DFT results

α-Al2O3, carbon-oxygen pair (C_Al–O_i), charge 0, spin 1/2, about C1 symmetry, nucleus: Al with 6 O at 1.82 to 2.05 Å, 1.82 Å from the atom with the most spin | r2SCAN on HSE06 geometries (remark: this charge is never the stable one; the isotropic part lacks core polarization) | isotropic hyperfine parameter a for ²⁷Al -15.4 MHz | ²⁷Al anisotropic hyperfine constant b (A∥ = a + 2b) 0.81 MHz
diamond cubic Si (Fd-3m), aluminum-sulfur pair (Al_Si–S_Si), charge 0, spin 1/2, about Cs symmetry, nucleus: Al with 3 Si at 2.41 to 2.42 Å and 1 S at 2.43 Å, part of the defect, 4.07 Å from the atom with the most spin | DD-PBE0 on HSE06 geometries (remark: the isotropic part lacks core polarization) | isotropic hyperfine parameter a for ²⁷Al 0.70 MHz | ²⁷Al anisotropic hyperfine constant b (A∥ = a + 2b) 1.22 MHz
2H-AlN, oxygen-hydrogen pair (O_N–H_i), charge +1, spin 1/2, about Cs symmetry, nucleus: Al with 4 N at 1.88 to 1.90 Å, 4.01 Å from the atom with the most spin | DD-PBE0 on HSE06 geometries (remark: this charge is never the stable one; the isotropic part lacks core polarization) | isotropic hyperfine parameter a for ²⁷Al 20.9 MHz | ²⁷Al anisotropic hyperfine constant b (A∥ = a + 2b) 2.17 MHz
monoclinic HfO2, aluminum-nitrogen pair (Al_Hf–N_O), charge +3, spin 1/2, on the O site with 3 Hf at a mean 2.08 Å, about C1 symmetry, nucleus: Al with 4 O at 1.81 to 1.89 Å and 1 N at 1.92 Å, part of the defect, 1.92 Å from the atom with the most spin | PBEsol on HSE06 geometries (remark: the isotropic part lacks core polarization) | isotropic hyperfine parameter a for ²⁷Al 21.8 MHz | ²⁷Al anisotropic hyperfine constant b (A∥ = a + 2b) 3.90 MHz
alpha-quartz SiO2, aluminum-arsenic pair (Al_Si–As_Si), charge +1, spin 1/2, about C1 symmetry, nucleus: Al with 4 O at 1.68 to 1.81 Å, part of the defect, 1.81 Å from the atom with the most spin | PBEsol on HSE06 geometries (remark: HSE06, which gave the structure, may spread the hole too far; the isotropic part lacks core polarization) | isotropic hyperfine parameter a for ²⁷Al -21.2 MHz | ²⁷Al anisotropic hyperfine constant b (A∥ = a + 2b) 0.37 MHz